First-principles data

Formula  System  Functional  Remark  Hirshfeld atomic charge q(Si) of the reacting atom at the TS [e]  Hirshfeld atomic charge q(Cl) of the reacting atom at the TS [e]  Hirshfeld atomic charge q(F) of the reacting atom at the TS [e]
non-crystalline Si3N4 with areal densities of 4.3 fluorine atoms/nm² and 4.3 NH groups/nm²  etch step (*N)2SiF2 + ClF3(g) → (*N)SiF3 + *N(ClF2) (ClF3 breaking the Si-N back bond; once the site has reacted with 1 HF), 1.16 nm² slab cell, reaction at the Si with starting bonds of 1.58 and 1.58 Å to F and 1.72 and 1.74 Å to N, of which the 1.72 Å one is cleaved  r2SCAN+rVV10  one patch of a glass that a learned potential made; one site of one small amorphous model; the surface is metastable, as it has a lower form  0.55  0.28  -0.22